With r2SCAN molecular dynamics, we obtain for the recoil ejection of Al from the surface of reconstructed amorphous Al₂O₃ with OH (Al bonded to 4 O atoms of the slab and 3.04 Å lower than the highest atom, initial velocity along the outward normal, 1.11 nm² supercell, T = 0 K) (remark: not checked against measurements; it probably comes clear as an ion, and the cost of making it neutral is counted; a learned potential made the glass) an outward kinetic energy left to the Al once it has escaped (estimated after a recoil of 20.33 eV) of 0.12 eV.